DFT results

[r²SCAN+U] copper monoxide (CuO) [C2/c]: energy of the lowest non-altermagnetic order relative to the lowest altermagnetic order = 4.4 meV per magnetic atom, avg. altermagnetic splitting ΔE_avg = 0.077 eV, maximal altermagnetic spin-splitting energy = 0.43 eV